Simulation summary

Task: estimate the r2SCAN+rVV10 result for C8H10N2OS (P-1).
Answer: electron density of states mass 4.5 m_e, effective density of conduction states at 300 K 2.4e+20 per cm³, distance to the next conduction band 0.04 eV, hole mass 4.2 m_e, hole density of states mass 6.0 m_e and effective density of valence states at 300 K 3.7e+20 per cm³

Task: estimate the r2SCAN+U result for Sc3WO7 (C2221).
Answer: electron density of states mass 1.4 m_e, effective density of conduction states at 300 K 4.1e+19 per cm³, distance to the next conduction band of its spin 0.35 eV, hole mass 5.9 m_e, hole density of states mass 4.3 m_e and effective density of valence states at 300 K 2.2e+20 per cm³